## Zr(NEtMe)4 adsorbed on bare Al(111), coverage 0.69 per nm², intact
r²SCAN+rVV10 results
deformation energy of the surface: 0.59 eV
E_def(adsorbate): 2.88 eV
interaction energy of the strained adsorbate and surface in the distortion/interaction analysis: -5.16 eV
non-local van der Waals contribution to the adsorption energy: -0.96 eV

## Pt(MeCp)Me3 adsorbed on amorphous HfO2 with 6.7 F per nm², coverage 0.84 per nm², intact
r²SCAN+rVV10 results
remark: one small patch, and a learned potential made the glass; the surface is metastable, as it has a lower form
deformation energy of the surface: 0.11 eV
E_def(adsorbate): 0.06 eV
interaction energy of the strained adsorbate and surface in the distortion/interaction analysis: -1.35 eV
non-local van der Waals contribution to the adsorption energy: -0.67 eV